[r2SCAN molecular dynamics] initially bare Al(111), then modified (added Cl: 3.6 per nm²), recoil ejection of Cl from the surface, kick along the outward normal to the Cl atom, which has 1 Cl-Al bond to the surface and is outermost, 0.83 nm² cell at 0 K (remark: not checked against measurements): outward kinetic energy left to the fragment of 1 Cl and 1 Al once it has escaped (estimated after a recoil of 4.139 eV) = 0.07 eV, outward kinetic energy left to the fragment of 1 Cl and 1 Al once it has escaped (estimated after a recoil of 4.703 eV) = 0.36 eV, outward kinetic energy left to the fragment of 1 Cl and 1 Al once it has escaped (estimated after a recoil of 6.071 eV) = 1.25 eV, outward kinetic energy left to the fragment of 1 Cl and 1 Al once it has escaped (estimated after a recoil of 6.706 eV) = 1.03 eV